Calculated properties

decomposition of adsorbed Si(CH3)2 to adsorbed SiCH3 and adsorbed CH3 on the Pt(111) surface by RPBE//rev-vdW-DF2 → barrier height from the adsorbed reactant to the transition state 0.50 eV
reaction Cu(cyclo[CCHCHCHCH])(P(CH3)3)* → Cu(P(CH3)3)* + cyclo[CCHCHCHCH]* on Al/Cu-terminated θ-CuAl2(101) by rev-vdW-DF2 (remark: this method missed its lab check) → barrier height from the adsorbed reactant to the transition state 0.16 eV
the reaction CCO* → C2* + O* on Ir(100) by r2SCAN+rVV10//rev-vdW-DF2 (remark: the same calculation in rev-vdW-DF2 missed its lab check) → barrier height from the adsorbed reactant to the transition state 2.55 eV
the reaction SiF2I2* → SiFI2* + F* on Co/Si-terminated CoSi2(110) by RPBE//rev-vdW-DF2 (remark: the path may rise further; only an estimate, as no saddle converged; the reactant is unbound in this method, so this means little) → barrier height from the adsorbed reactant to the transition state 0.11 eV